interstitial H near the interface of amorphous Al2O3 on amorphous SiO2, 3.0 Å into the amorphous Al2O3 from interface 1, bonded to 1 O at charge +1, bonded to 2 Al at charge -1 | r2SCAN meta-GGA (remark: one site in one model; its depth differs with its charge; the same calculation in HSE06 missed its lab check) | ε(+1/-1) − E_VBM, a-Al₂O₃ 2.85 eV
vacant oxygen site near the boundary between the Al₂O₃ overlayer and arsenic-terminated GaAs(001), interface 1 (upper GaAs(001), As-terminated, against Al₂O₃) + 4.7 Å into a-Al₂O₃, site with 2 bonded Al | HSE06 hybrid DFT (remark: one site in one model; one charge is only metastable; a lower structure may be missing; this method missed its lab check) | ε(+2/0) − E_VBM, a-Al₂O₃ 3.31 eV | separation between the amorphous Al₂O₃ conduction-band edge and the +2/0 trap level, E_C − E_t 2.13 eV
vacant indium site near the boundary between the Al₂O₃ overlayer and arsenic-terminated In₀.₅Ga₀.₅As(001), 2.3 Å deep in In₀.₅Ga₀.₅As at the lower interface 2, As-terminated In₀.₅Ga₀.₅As(001)/Al₂O₃, 4 As neighbours | HSE06 hybrid DFT (remark: one site in one model; one charge is only metastable; the defect moves or rebonds away from this site; this method missed its lab check) | ε(0/-1) − E_VBM, a-Al₂O₃ 4.44 eV | separation between the amorphous Al₂O₃ conduction-band edge and the 0/-1 trap level, E_C − E_t 0.99 eV